First-principles data

Crystal	System	Theory	Density of states within about 0.2 eV of the Fermi energy [states/eV per atom]	⟨v_F⟩ [10⁵ m/s]	ħω_p (directional average) [eV]	in-plane Drude plasma frequency [eV]	Unscreened plasma frequency along c [eV]	ρ_0λ averaged over transport directions [10⁻¹⁶ Ω m²]
gamma titanium aluminide	+1.5% (001) biaxial strain	r2SCAN meta-GGA	0.808	4.056	4.951	5.143	4.543	9.125